First-principles data

[rev-vdW-DF2] reaction TiBr4* → TiBr3* + Br* on Al-terminated γ-TiAl(110) precovered with 8.8 H per nm², supercell area of 1.37 nm²: Ti-Br bond length in the transition state (breaking bond) = 3.57 Å, ν_imag of the transition state (magnitude, slab frozen) = 10 cm-1, net atomic Bader charges summed over the adsorbate in the transition state = -1.66 e, ZPVE correction to the forward barrier height = -0.01 eV